Computed values

Compound, System, Theory, Remark, Result
(01-12) InF3, "ligand transfer F* + AlCl(CH3)2 → CH3* + AlFCl(CH3), which hands CH3 to a top In atom (originally bonded to 6 F), A = 1.17 nm² per surface cell", HSE06-D3(BJ)//r2SCAN+rVV10, not checked against measurements, energy of the most strongly bound state found relative to the separated reactants -2.98 eV; energy of the separated products relative to the most strongly bound state found 2.57 eV
"fluorinated (010)-oriented beta-phase Ga2O3, fluorine areal density 11.6×10¹⁴ cm⁻²", "ligand transfer F* + SiH2Cl2 → Cl* + SiH2FCl, which hands Cl to a top Ga atom (originally bonded to 3 F and 2 O), A = 1.37 nm² per surface cell", RPBE//r2SCAN+rVV10, "not checked against measurements; the surface is metastable, as it has a lower form", energy of the most strongly bound state found relative to the separated reactants -0.53 eV
ScF3(100) at its fivefold site, "ligand transfer F* + AlCl2(CH3) → Cl* + AlFCl(CH3), which hands Cl to a top Sc atom (originally bonded to 5 F), 1.62 nm² cell", HSE06-D3(BJ)//r2SCAN+rVV10, not checked against measurements, energy of the most strongly bound state found relative to the separated reactants -3.25 eV; energy of the separated products relative to the most strongly bound state found 3.13 eV
α-AlF3(01-12) with one extra AlF3 formula unit, "ligand transfer F* + BBr3 → Br* + BFBr2, which hands Br to the added Al atom (originally bonded to 5 F), A = 1.92 nm² per surface cell", HSE06-D3(BJ)//r2SCAN+rVV10, not checked against measurements, energy of the most strongly bound state found relative to the separated reactants -1.47 eV; energy of the separated products relative to the most strongly bound state found 1.09 eV
CaF2(111), "ligand transfer F* + HBr → Br* + HF, which hands Br to a top Ca atom (originally bonded to 7 F), 1.52 nm² cell", RPBE//r2SCAN+rVV10, not checked against measurements, energy of the most strongly bound state found relative to the separated reactants -0.34 eV; energy of the separated products relative to the most strongly bound state found 0.33 eV
HfF4(100), "ligand transfer F* + SiHCl(CH3)2 → Cl* + SiHF(CH3)2, which hands Cl to a top Hf atom (originally bonded to 6 F), 1.52 nm² cell", ωB97M-V//r2SCAN+rVV10, not checked against measurements, energy of the most strongly bound state found relative to the separated reactants -1.43 eV; energy of the separated products relative to the most strongly bound state found 1.27 eV
surface-fluorinated monoclinic HfO2(-111) (F coverage: 18.3 atoms/nm²), "ligand transfer F* + TiCl4 → Cl* + TiFCl3, which hands Cl to a top Hf atom (originally bonded to 5 F and 3 O; already with 1 Cl in place of as many F), A = 1.31 nm² per surface cell", HSE06-D3(BJ)//r2SCAN+rVV10, "not checked against measurements; the starting surface has a lower form; the surface is metastable, as it has a lower form", energy of the most strongly bound state found relative to the separated reactants -1.36 eV